## otherwise clean GaAs(110) surface, reaction PHC(CH3)3* → PH* + H* + CH2C(CH3)2(g) (β-hydride elimination; the group's β H atom goes to a surface As atom that is three or more bonds from its site) at two bonded surface atoms (Ga-PHC(CH3)3 and As-H), 1.35 nm² cell
HSE06-D3(BJ)//r²SCAN+rVV10 results
remark: not checked against measurements
E_rxn to fully separated products: 2.47 eV
ΔE_rxn (adsorbed products, before desorption): 2.08 eV
energy required to desorb the gaseous product: 0.39 eV

## GaN, complex of aluminum incorporated on the gallium sublattice and tin incorporated on the gallium sublattice, charge +1, atom: Al with 4 N at 1.87 to 1.91 Å, part of the defect
HSE06 ΔSCF on r²SCAN geometries results
remark: such values missed their lab check, which had only other elements
Al 2p core-level binding energy shift relative to substitutional Al on the Ga site in charge state 0: 0.44 eV

## cation-anion co-doped Hf0.5Zr0.5O2 (La on 6.25% of metal sites, H on 3.12% of anion sites) in the antipolar orthorhombic Pbca phase, stress-free, one quasi-random Hf15Zr15La2O62H2 cell
r²SCAN+rVV10 results
remark: not checked against measurements
energy referenced to the polar Pca21 structure: -9.7 meV per formula unit

## HF2⁻(aq) with NH4⁺(aq) cleaving the Si-Si bond of Si(OH)-Si at a corner of a ten-atom silicon cluster capped with H modelling a (111) surface, 3 further explicit waters, etchant at 1 mol/L, its parts already together, associative path
PBE0-D3(BJ)/SMD//B3LYP-D4 results
remark: this method missed its lab check
free energy of the pre-reaction complex with respect to the isolated reactants at 25 °C: 10.3 kJ mol⁻¹
ΔG_TS1 relative to the sum of the isolated reactants (Si–F bond making, T = 25 °C): 58.5 kJ mol⁻¹
Gibbs free energy at 25 °C of adduct intermediate Int1 referenced to the infinitely separated reactants: 47.6 kJ mol⁻¹
second-intermediate free energy referenced to the free reactants (bond broken, entering group bonded to the centre, 25 °C): 59.6 kJ mol⁻¹
free energy at 25 °C of the third activated complex (2 hydrogen transfers) with the separated reactants taken as zero: 75.1 kJ mol⁻¹
free energy of the product complex with respect to the isolated reactants at 25 °C: -41.0 kJ mol⁻¹

## overall reaction 4 IrF6(g) + 10 SiH4(g) → Ir4Si5(s) + 5 SiF4(g) + 18 H2(g) + 4 HF(g)
r²SCAN+rVV10//rev-vdW-DF2 results
remark: this method missed its lab check, putting depositions too far uphill
ΔE_rxn (electronic): -58.52 eV
ΔrG at 200 °C, pi = 1 bar for every gas: -65.44 eV
ΔrG at 300 °C, pi = 1 bar for every gas: -66.82 eV
ΔrG at 400 °C, pi = 1 bar for every gas: -68.24 eV

## amorphous SiO2 with 4.1 OH/nm², band of the C-C stretch of CH bonded to two C (mixed with the bend of CH bonded to two C; the 3rd highest in wavenumber of 4 such; one mode per cell) at the reacting site after the step O-H* + SiPh(OMe)3 → O-SiPh(OMe)2* + MeOH, 1.5 nm² cell
rev-vdW-DF2 results
remark: not checked against measurements; one small patch, and a learned potential made the glass; the product may have lower forms
infrared intensity per cell for polarization perpendicular to the surface: 0.0 km/mol

## H_i in a-Ga-Zn-O (Ga:Zn = 2:1), 168-atom sample no. 1
HSE06 + transition-state theory with r²SCAN prefactors results
remark: a learned potential made the glass; the activation energy is too high, to judge by measurements
log10(D [cm²/s]) (q = +1, T = 100 °C): -16.1
log10(D [cm²/s]) (q = +1, T = 200 °C): -12.9

## a-Al2O3 on a-InGaZn4O7, O atom (bonded to 3 Al at 1.73 to 1.82 Å; 3.3 Å from the defect's centre; 4.1 Å into the amorphous Al2O3 from the interface) at an O vacancy with 2 N in place of 2 O beside it (charge +5; spin moment 1 μB; 0.9 Å into the amorphous Al2O3 from the interface) in a stack
PBEsol ΔSCF on HSE06 geometries results
remark: atoms' shifts narrowly missed their lab check; one small model of the interface; includes a wider rearrangement of the stack; atoms move off their sites
initial-state term of ΔEB(O 1s) relative to the same atom in the defect-free model: 2.33 eV
final-state component of the O 1s CLS vs. the same atom in the defect-free cell: 0.05 eV

## amorphous gallium zinc oxide with an atomic Ga:Zn ratio of 1:1, O atom (bonded to 1 Ga and 3 Zn; 3.15 Å from the defect) at an O vacancy (charge 0; the missing O was bonded to 3 Ga; nearest metals Ga at 1.5 Å, Ga at 1.9 Å, Ga at 2.1 Å, Zn at 3.2 Å and Zn at 3.6 Å)
DFT-r2SCAN results
remark: not checked against measurements; a learned potential made the glass; includes a lasting rearrangement of the glass; with the core hole its sign may differ
initial-state O 1s core-level shift (CLS) from the mean O binding energy in the defect-free film: 0.36 eV
initial-state O 1s core-level binding energy shift relative to the same atom in the defect-free structure: -0.18 eV

## 4H-SiC, complex of chlorine incorporated on the carbon sublattice and vanadium incorporated on the silicon sublattice, 4H polytype, charge +1, spin 3/2, on the quasi-cubic site of C and the quasi-cubic site of Si, about Cs symmetry, nucleus: Si with 4 C at 1.85 to 1.93 Å, 2.69 Å from the atom with the most spin
PBEsol on HSE06 geometries results
remark: the isotropic part lacks core polarization
Si-29 contact hyperfine constant: -13.3 MHz
anisotropic part b of the silicon-29 hyperfine interaction (where A∥ = a + 2b): -0.47 MHz

## transition state in the aqueous cleavage of the Si-N bond of Si(CH3)3-NHSiH3 (a cluster model of SiCN) by HF2⁻ with NH4⁺, 3 further explicit waters, etchant at 1 mol/L, its parts already together, direct path with no adduct; at this point: Si-F forms and Si-N breaks
B3LYP-D4/C-PCM results
Si–N distance to the leaving group: 1.930 Å
magnitude of the imaginary wavenumber: 90 cm^-1
r(Si–F, forming): 2.569 Å
angle between the forming bond and the leaving-group bond: 173 deg

## bare In0.5Ga0.5As(110), Cl atom (bonded to As and In of the surface) of reacted ClF3 (split into Cl (on As and In), F (on Ga), F (on In) and F (on Ga and In)), coverage 0.69 per nm²
HSE06 ΔSCF on r²SCAN+rVV10 geometries results
remark: its lab check passed, but had no case like this; the alloy is an ordered stand-in; other products may be lower
Cl 2p3/2 BE (vs. E_vac of the adsorbate-free surface, one-point calibration to experiment): 203.77 eV

## second transition state in the aqueous cleavage of the Si-O bond of Si(CH2CH2CF3)(CH3)2-OSiH3 (a cluster model of a silylated oxide or low-k film) by HF, 3 further explicit waters, etchant at 1 mol/L, associative path; at this point: Si-O breaks and 2 H transfers
ωB97M-V/SMD//B3LYP-D4 results
Si-O Wiberg bond order (bond to the leaving group): 0.44
intrinsic atomic orbital partial charge on the central silicon atom: 1.54 e
IAO charge on the leaving O: -1.00 e

## bare Cu(111) surface, C atom (in C10H14CuO4; bonded to H and 2 C, and to Cu of the surface) of the adsorbed product of the step Cu(acac)2 → Cu(acac)* + acac*, coverage 1.14 per nm²
r²SCAN+rVV10 results
remark: the product may have lower forms
bond distance R(C–H): 1.09 Å
d_C-C: 1.44 Å
length of the C-Cu bond to the substrate: 2.25 Å
height relative to the topmost heavy atom of the surface before adsorption: 2.4 Å

## perovskite BaTiO3 with 1 K for Ba and 1 Ta for Ti in 8 formula units, one quasi-random cell, stress-free, space group Cm, pseudocubic axes a ≤ b ≤ c
DFT (LDA) results
remark: not checked against measurements; the cell is polar, so this may be a frozen ferroelectric's response; includes local shifts around the defects
point-charge polarization with formal ionic charges: 16.5 μC/cm2

## the reaction CH3OH* → CH3* + OH* on Mo(321) precovered with 1.2 PhEt per nm², 1.67 nm² cell, PhEt: ethylbenzene
rev-vdW-DF2 results
length of the breaking C-O bond in the transition state: 1.83 Å
magnitude of the imaginary frequency at the transition state in the rigid-slab approximation: 526 cm^-1
q_Bader(ads) at the TS: -0.38 e
zero-point energy contribution to the forward activation barrier: -0.14 eV